Simulation summary

| Crystal | Case | Theory | Remark | Density of states within about 0.2 eV of the Fermi energy [states/eV per atom] |
|---|---|---|---|---|
| gray antimony (Sb) | -1.5% (10-10) biaxial strain | DFT-PBEsol | doubtful: the k-mesh, or the interpolation on it, may be too coarse | 0.090 |